α-As$_{2}$Se$_{3}$, interstitial hydrogen atom by HSE -> (+1/-1) charge transition level above the VBM 1.17 eV, (+1/-1) charge transition level below the CBM 0.90 eV